[PBEsol at r²SCAN's lattice] A-type La₂O₃, La-site Hf paired with the O self-interstitial, charge +1, at a 6-fold site of O, C1 symmetry, local vibrational mode: the only one found about its light atoms, mainly a stretch of O-O (remark: its lab check passed, but had no case like this): harm. freq. = 882 cm⁻¹
[RPBE ΔSCF on r²SCAN+rVV10 geometries] bare TiN(100) surface, C atom (in C2H5; bonded to 2 H and C, and to Ti of the surface) of the adsorbed product of the step ZnEt2 → ZnEt* + Et*, surface coverage 0.86 nm⁻² (remark: not checked against measurements; the product may have lower forms): ΔBE (C 1s, adsorbate-free surface WF added) vs. C bonded to 3 H and C in DEZn gas = -4.48 eV
[r²SCAN+rVV10] Si0.5Ge0.5(100), with OH on each dimer's Si and H on its Ge, on alternate sides of the row, C atom (in C5H13AlO; bonded to 3 H and Al; one of 2 alike) of reacted AlMe2(OiPr) (turned into C5H14AlO2 (with OH from the slab, on Si)), coverage 0.82 per nm² (remark: one random arrangement of the alloy; other products may be lower): min. C-H bond distance = 1.09 Å, maximum C–H bond length = 1.10 Å, interatomic distance between bonded C and Al atoms = 1.96 Å, perpendicular height above the outermost heavy atom of the adsorbate-free substrate = 3.1 Å
[r2SCAN] Ti₂N in P4₂/mnm, He interstitial, another low-energy site, He with 4 Ti and 4 N neighbors, 1.93 Å from the nearest ideal Ti lattice position: ħω_min of the three He normal modes (frozen host) = 40 meV, He vibrational energy ħω (middle of three modes, frozen host lattice) = 40 meV, vibrational quantum hν of He in a rigid host (stiffest of three modes) = 41 meV
[HSE06//r²SCAN+rVV10] diamond(100)-(2×1), with one H on each dimer atom, after adsorbing 2.0 O per nm², reaction 1/2 O2(g) → O(surface), A = 1.01 nm² per surface cell (remark: r2SCAN+rVV10 missed its lab check on metals; a rebuilt layer, which a real surface needn't reach): mean energy change of the reaction on going from zero to this coverage = -1.65 eV, average ΔE of reaction over the coverage range from 1.0 per nm² to the present coverage = -1.73 eV
[HSE06] beta-Ga2O3 in C2/m, Ge on Ga's site next to Mg on Ga's site, in its lowest form at each charge (remark: not checked against measurements): formation energy relative to the unstrained crystal at -1.5% hydrostatic volume strain, defect charge 0 = 28 meV, formation energy relative to the unstrained crystal at +1.5% hydrostatic volume strain, defect charge 0 = -32 meV, strain-induced shift in formation energy under -2% in-plane biaxial strain on (001), charge state q = 0 = 62 meV, strain-induced shift in formation energy under +2% in-plane biaxial strain on (001), charge state q = 0 = -81 meV, formation energy relative to the unstrained crystal at -1% strain under [100] uniaxial stress, defect charge 0 = 18 meV, formation energy relative to the unstrained crystal at +1% strain under [100] uniaxial stress, defect charge 0 = -19 meV
[optB88-vdW//rev-vdW-DF2] AlI₃ on Al/Rh-terminated RhAl(110) with 15.8 preadsorbed Al atoms/nm², lateral cell area: 1.01 nm² (remark: the same calculation in rev-vdW-DF2 missed its lab check on clean surfaces; the surface itself rearranges; an adsorbed state may be short-lived; it may split as it lands; the clean surface was searched harder than the layer): ΔΔE_ads vs. clean surface (positive = weaker binding) = 0.42 eV
[HSE06] 4H-SiC in P63mc, Mg on Si's site next to Si on C's site, 4H polytype, charge +3, spin 1/2, on the quasi-cubic site of C and the quasi-cubic site of Si, about Cs symmetry, nucleus: C with 4 Si at 1.91 to 1.93 Å and 1 Mg at 2.52 Å, 1.91 Å from the atom with the most spin, mean of 2 alike: A_iso(¹³C) = 18.0 MHz, dipolar ¹³C hyperfine coupling constant T (A∥ = a_iso + 2T) = 3.45 MHz, atomic spin population (Voronoi partitioning) = 0.034 electrons, spin-up minus spin-down s occupation in the atom's PAW sphere = 0.003 electrons, spin-up minus spin-down p occupation in the atom's PAW sphere = 0.015 electrons
[ωB97M-V/SMD//B3LYP-D4] oxidation of the Si-Si bond in the silicon cluster model SiHF₂-SiH₃ by aqueous H₂O₂/NH₃, nonconcerted oxidation, 3 additional explicit H₂O, 1 M preformed etchant complex (remark: this method missed its lab check): ΔG of the reactant complex vs. separated reactants (25 °C) = 23.2 kJ/mol, Gibbs free energy difference ΔG at 25 °C of transition state 1 (Si-O formation accompanied by H transfer) with respect to the sum of the isolated reactants = 27.8 kJ/mol, Gibbs free energy change for forming the intermediate adduct from the separated reactants at 25 °C = -14.6 kJ/mol, second transition-state free energy at 25 °C for silicon–oxygen bond formation with hydrogen transfer and cleavage of the Si–Si and O–O bonds, referenced to infinitely separated reactants = 17.7 kJ/mol, ΔG of the product complex vs. separated reactants (25 °C) = -568.4 kJ/mol
[PBEsol] t-phase (P42/nmc) Hf₀.₅Zr₀.₅O₂ with La dopants on 6.25% of cation sites and both compensating (1.56%) and uncompensated (1.56%) vacancies on the O sublattice, fully relaxed, single Hf₁₅Zr₁₅La₂O₆₂ SQS (remark: not checked against measurements; the tetragonal cell is distorted, and is tetragonal only on average): short lattice constant of the pseudocubic cell = 5.095 Å, intermediate pseudocubic lattice parameter = 5.103 Å, longest pseudocubic lattice parameter = 5.180 Å
[HSE06] alpha-Al2O3 in R-3c, C on Al's site next to C on Al's site, charge +3, spin 1/2, about C1 symmetry, nucleus: Al with 6 O at 1.81 to 2.19 Å, 1.9 Å from the atom with the most spin: aluminum-27 nuclear quadrupole coupling eQV_zz/h = -5.43 MHz, η_EFG = 0.80, atomic spin population (Voronoi partitioning) = -0.004 electrons, spin-up minus spin-down s occupation in the atom's PAW sphere = -0.002 electrons, spin-up minus spin-down p occupation in the atom's PAW sphere = -0.004 electrons
[r²SCAN+rVV10] slab model of the orthorhombic Pca21 Hf₀.₅Zr₀.₅O₂ (011) surface (free-standing, 8 cation layers), P ∥ c, alternating Hf/Zr planes, 3 H₂O(ads) per face and 1 H⁺ moved (P+ face → P− face) per 37 Å² (remark: the same calculation in HSE06 missed its lab check; some molecules are loosely bound and turn easily; sensitive to the arrangement of H; the k-mesh can miss a band edge): IP (bulk VBM, P⁻ surface) = 6.69 eV